Calculated properties

Crystal; Symmetry; System; Theory; Remark; Result
Sc3 Se2 Te2; C2/m, monoclinic; -; mBEEF; -; electronic density of states near the Fermi level (within about 0.2 eV) 0.353 states/eV per atom
Mg-Hf compound Mg5Hf3; I4/mmm, tetragonal; -; DFT (r2SCAN); -; electronic density of states near the Fermi level (within about 0.2 eV) 0.883 states/eV per atom
Ru7Co; Fm-3m; -; HISS; -; electronic density of states near the Fermi level (within about 0.2 eV) 0.745 states/eV per atom
TlKIn2O2 (thallium potassium indium oxide); Cm, monoclinic; -; MS-PBEl; -; electronic density of states near the Fermi level (within about 0.2 eV) 0.111 states/eV per atom
Ta2Re; I4/mmm; -; MS-PBEl; -; "electronic density of states near the Fermi level (within about 0.2 eV) 0.350 states/eV per atom; Fermi-surface average of v_F 7.765 10⁵ m/s"
C2 Cr1 Hf4 N3; I4mm, tetragonal; -; AM05; not the ground state; "electronic density of states near the Fermi level (within about 0.2 eV) 0.406 states/eV per atom; spin polarization near E_F 35.74 %; largest local magnetic moment (spin contribution) 1.763 μ_B"
HfV2C2; Immm; -; hybrid DFT (HSE06); -; "electronic density of states near the Fermi level (within about 0.2 eV) 0.262 states/eV per atom; G_VRH 161.2 GPa; Young's modulus E in the Hill approximation 388.7 GPa; VRH Poisson's ratio 0.205; longitudinal acoustic velocity (polycrystalline average) 7.141 km s⁻¹; aggregate shear-wave velocity V_S 4.349 km s⁻¹"
La3LuBiSb3 (lanthanum lutetium bismuth antimonide); Amm2, orthorhombic; -; BEEF-vdW; -; electronic density of states near the Fermi level (within about 0.2 eV) 0.125 states/eV per atom
Ce-Zn-Cd compound CeZnCd; P-62m, hexagonal; -; rMS-RPBEl; -; "electronic density of states near the Fermi level (within about 0.2 eV) 1.838 states/eV per atom; spin polarization near E_F 62.46 %; largest local magnetic moment (spin contribution) 0.776 μ_B"
CuAl2-type Mo2B; -; +0.5% uniaxial deformation along [001]; vdW-DF3-opt1; -; electronic density of states near the Fermi level (within about 0.2 eV) 0.706 states/eV per atom
Pd7Pb; Fm-3m; on the lattice of Ag7Pb; DFT (LDA); -; "electronic density of states near the Fermi level (within about 0.2 eV) 1.491 states/eV per atom; G_VRH 23.18 GPa; Young's modulus E in the Hill approximation 63.92 GPa; elastic modulus C11 106.9 GPa; elastic modulus C12 78.54 GPa; elastic modulus C44 32.18 GPa"
U-Mn compound UMn2; Imma, orthorhombic; -; hybrid DFT (HSE06); -; electronic density of states near the Fermi level (within about 0.2 eV) 0.937 states/eV per atom